Computed values

Crystal  Symmetry  Case  Theory  Result
Sc4ZrRu5  P4/mmm  -  r2SCAN  density of states within about 0.2 eV of the Fermi energy 0.669 states/eV per atom
Zr2Al3  Fdd2  In substituting for Al (10-fold site), 1 in 18  r2SCAN  unit-cell parameter a 9.620 Å; b lattice parameter 14.02 Å; c lattice constant 5.579 Å; average nearest-neighbor distance at the 10-coordinate dopant site 2.935 Å; atomic volume change ΔΩ/Ω_0 1.010 %